According to B3LYP-D4/C-PCM, the third intermediate in the aqueous cleavage of the Si-N bond of Si(NHSiH3)2(OH)-NHSiH3 (a cluster model of silicon nitride) by HF with H3PO4 (3 further explicit waters, etchant at 1 mol/L, its parts already together, associative path; at this point: adduct) has a Si-N bond distance (bond to the leaving group) of 1.989 Å, a Si–F distance to the incoming group of 1.711 Å and an angle subtended at the central atom by the added group and the leaving group of 89 °.
According to B3LYP-D4/C-PCM, the third transition state in the aqueous cleavage of the Si-N bond of Si(NH2)F2-NH2 (a cluster model of silicon nitride) by OH⁻ (3 further explicit waters, etchant at 1 mol/L, associative path; at this point: Si-N breaks and H transfer) has a Si-N bond distance (bond to the leaving group) of 2.544 Å and a magnitude of the imaginary wavenumber of 40 1/cm.
According to ωB97X-D3(BJ), the reactant complex of the gas-phase reaction Si(CH3)3(N(CH3)2) + Si(OH)(OSiH3)3 → Si(CH3)3(OSi(OSiH3)3) + HN(CH3)2 (singlet; second reactant: a molecular model of a lone silanol; surface modeled: silica) has a silicon–nitrogen distance for the bond that the reaction cleaves of 1.77 Å, a MBO of the Si–N bond that breaks in the reaction of 0.91, a hydrogen–oxygen distance for the bond that the reaction cleaves of 1.00 Å, a MBO of the H–O bond that breaks in the reaction of 0.86, a distance between the Si and O atoms that become bonded in the reaction of 3.68 Å and a silicon-oxygen bond order from Mayer analysis for the bond that the reaction forms of 0.00.
According to B3LYP-D4/C-PCM, the second intermediate in the aqueous cleavage of the Si-N bond of Si(NH2)3-NH2 (a cluster model of silicon nitride) by water (helped by H2PO4⁻) (3 further explicit waters, etchant at 1 mol/L, associative path; at this point: adduct) has a Si-N bond distance (bond to the leaving group) of 1.945 Å, a Si–O distance to the incoming group of 1.661 Å and an angle subtended at the central atom by the added group and the leaving group of 91 °.
At the B3LYP-D4/C-PCM level, the second intermediate in the aqueous cleavage of the Si-N bond of Si(OH)2-NH in the ring Si(OH)2NH(SiH2NH)3 (a cluster model of silicon nitride) by HF (3 further explicit waters, etchant at 1 mol/L, associative path; at this point: adduct) shows a Si-N bond distance (bond to the leaving group) of 2.001 Å, a Si–F distance to the incoming group of 1.739 Å and an angle subtended at the central atom by the added group and the leaving group of 176 °.
At the ωB97X-D3(BJ) level, the gas-phase reaction Si(CH3)3(N(CH3)2) + cyclo[OSiH2OSiH2OSiH2] → Si(CH3)3(OSiH2OSiH2OSiH2N(CH3)2) (second reactant: a molecular model of a siloxane ring of three Si; surface modeled: silica) shows a d(Si-N) for the reacting bond of reactant 1 of 1.74 Å, a Si-N Mayer BO (reacting bond, reactant 1) of 1.07, a Si Hirshfeld charge (first reactant) of 0.41 e, a length of the silicon–oxygen bond that reacts in the second reactant of 1.64 Å, a Si-O Mayer BO (reacting bond, reactant 2) of 1.11 and a Hirshfeld charge q(Si) at the reaction centre of the second reactant of 0.51 e.
According to B3LYP-D4/C-PCM, the second intermediate in the aqueous cleavage of the Si-N bond of Si(NHSiH3)2(NH2)-NHSiH3 (a cluster model of silicon nitride) by water (helped by H3PO4) (3 further explicit waters, etchant at 1 mol/L, associative path; at this point: adduct) has a Si-N bond distance (bond to the leaving group) of 2.013 Å, a Si–O distance to the incoming group of 1.655 Å and an angle subtended at the central atom by the added group and the leaving group of 91 °.
According to B3LYP-D4/C-PCM, the third transition state in the aqueous cleavage of the Si-N bond of SiH(NH2)2-NHSiH3 (a cluster model of hydrogen-rich nitride or polysilazane) by HF (3 further explicit waters, etchant at 1 mol/L, associative path; at this point: Si-O forms and H transfer) has a Si-N bond distance (bond to the leaving group) of 1.730 Å, a magnitude of the imaginary wavenumber of 70 1/cm, a Si···O distance for the bond being formed of 2.908 Å and a forming bond–leaving group bond angle of 173 °.
According to B3LYP-D4/C-PCM, the fifth intermediate in the aqueous cleavage of the Si-N bond of Si(NH2)3-N(SiH3)2 (a cluster model of silicon nitride) by H2SO4 (3 further explicit waters, etchant at 1 mol/L, its parts already together, associative path; at this point: adduct) has a Si-N bond distance (bond to the leaving group) of 2.023 Å.
According to B3LYP-D4/C-PCM, the second intermediate in the aqueous cleavage of the Si-N bond of Si(NH2)F2-NH2 (a cluster model of silicon nitride) by acid hydrolysis with H3O⁺ (3 further explicit waters, etchant at 1 mol/L, associative path; at this point: adduct) has a Si-N bond distance (bond to the leaving group) of 1.964 Å, a Si–O distance to the incoming group of 1.672 Å and an angle subtended at the central atom by the added group and the leaving group of 86 °.
At the B3LYP-D4/C-PCM level, the second transition state in the aqueous cleavage of the Si-N bond of Si(OSiH3)(NH2)2-NHSiH3 (a cluster model of silicon oxynitride) by HF2⁻ (3 further explicit waters, etchant at 1 mol/L, associative path; at this point: H transfer) shows a Si-N bond distance (bond to the leaving group) of 1.903 Å and a magnitude of the imaginary wavenumber of 748 1/cm.
According to B3LYP-D4/C-PCM, the third transition state in the aqueous cleavage of the Si-N bond of Si(OH)3-NHSiF3 (a cluster model of silicon nitride) by H3PO4 (3 further explicit waters, etchant at 1 mol/L, associative path; at this point: H transfer) has a Si-N bond distance (bond to the leaving group) of 1.912 Å and a magnitude of the imaginary wavenumber of 985 1/cm.